First-principles data

H loss from cyclo[C(CH3)(O)CHCCHCH]* to the surface, giving cyclo[C(CH3)(O)CHCCCH]* + H*, on Rh(100) by harmonic transition-state theory on r2SCAN+rVV10//rev-vdW-DF2 (remark: the same calculation in rev-vdW-DF2 missed its lab check on barriers) → log10(kf/s⁻¹) at 200 °C 8.2, log10(kf/s⁻¹) at 300 °C 9.1, log10(kf/s⁻¹) at 400 °C 9.8, log10 kb (s⁻¹ per site, unit coverages) at 300 °C 8.5
the reaction MoH2Cp2* → MoH2(cyclo[CCHCHCHCH])(Cp)* + H* on Mo(111) by harmonic transition-state theory on RPBE//rev-vdW-DF2 (remark: an adsorbate's ring lies on the surface, and has nearly left its metal; it probably has a faster way to split; only an estimate, as no saddle converged; further bonds break past the saddle) → log10(kf/s⁻¹) at 200 °C 2.2, log10(kf/s⁻¹) at 300 °C 4.2, log10(kf/s⁻¹) at 400 °C 5.6, log10 kb (s⁻¹ per site, unit coverages) at 300 °C -0.5
reaction Ir(Me-amd)(CO)2* → Ir(CO)2* + Me-amd* on Ir(111) precovered with 5.6 CO per nm², 1.61 nm² cell, Me-amd: N,N'-dimethylacetamidinate by harmonic transition-state theory on rev-vdW-DF2 (remark: this method missed its lab check on clean surfaces' barriers; a lower path may have been missed; DFT didn't follow the whole path; may be too fast, as any rise to the separated fragments isn't counted) → log10(kf/s⁻¹) at 200 °C 3.0, log10(kf/s⁻¹) at 300 °C 4.6, log10(kf/s⁻¹) at 400 °C 5.6, log10 of the reactive sticking coefficient at 300 °C, neglecting site blocking by the layer 0.0
reaction Ru(cymene)(tmm)* → Ru(cymene)* + tmm* on Ru(0001) precovered with 7.5 NH per nm², 1.59 nm² cell, cymene: p-cymene, tmm: trimethylenemethane by harmonic transition-state theory on optB88-vdW//rev-vdW-DF2 (remark: the same calculation in rev-vdW-DF2 missed its lab check on clean surfaces' barriers; the layer has a lower arrangement that the search missed; the layer rearranges into a lower form than its reference; only an estimate, as no saddle converged; may be too fast, as any rise to the separated fragments isn't counted) → log10(kf/s⁻¹) at 200 °C -15.2, log10(kf/s⁻¹) at 300 °C -10.6, log10(kf/s⁻¹) at 400 °C -7.4, log10 of the reactive sticking coefficient at 300 °C, neglecting site blocking by the layer -18.7
the reaction Cu(hfac)(vtms)* → Cu(hfac)* + vtms* on Al-terminated θ-CuAl2(001) precovered with 1.6 hfac per nm², 1.83 nm² cell, hfac: hexafluoroacetylacetonate, vtms: vinyltrimethylsilane, SiC5H12 by harmonic transition-state theory on optB88-vdW//rev-vdW-DF2 (remark: the same calculation in rev-vdW-DF2 missed its lab check on clean surfaces' barriers; the surface itself rearranges; the layer rearranges into a higher form than its reference, and a lower one may exist; may be too fast, as any rise to the separated fragments isn't counted; further bonds break past the saddle) → log10(kf/s⁻¹) at 200 °C 4.7, log10(kf/s⁻¹) at 300 °C 6.3, log10(kf/s⁻¹) at 400 °C 7.5, log10 of the reactive sticking coefficient at 300 °C, neglecting site blocking by the layer 0.0
the reaction CH3CH* → CH3C* + H* on Al-terminated D023-ZrAl3(110) by harmonic transition-state theory on rev-vdW-DF2 (remark: this method missed its lab check on barriers) → log10(kf/s⁻¹) at 200 °C 2.4, log10(kf/s⁻¹) at 300 °C 4.3, log10(kf/s⁻¹) at 400 °C 5.6, log10 kb (s⁻¹ per site, unit coverages) at 300 °C 8.0